Simulation summary

Formula, Method, DOS near EF (about ±0.2 eV) [states/eV per atom], Fermi velocity averaged over the Fermi surface [10⁵ m/s]
body-centered cubic Au, PBEsol, 0.281, 14.09